{"compound": "Cl diffusion along the Σ9 (221)[1-10] STGB in fcc Ir", "method": "RPBE", "remark": "the same calculation in r2SCAN missed its lab check", "relative energy of substitutional Cl, referenced to the most stable Cl state there [eV]": 0.00, "excess energy of the Cl_Ir–V_Ir defect complex over the most favorable Cl state there [eV]": 0.23, "excess energy of interstitial or interstitialcy Cl over the most favorable Cl state there [eV]": 1.70}
{"compound": "Cl diffusion along the coincidence interface of Ir(111) with Ti-terminated TiN(111)", "system": "matched at 16:13 surface cells, rotated by 13.9°, TiN strained by 0.8% and 0.8%", "method": "r2SCAN", "remark": "this method missed its lab check; an idealized interface", "relative energy of substitutional Cl, referenced to the most stable Cl state there [eV]": 0.73, "excess energy of the Cl_Ir–V_Ir defect complex over the most favorable Cl state there [eV]": 0.00, "excess energy of interstitial or interstitialcy Cl over the most favorable Cl state there [eV]": 2.45}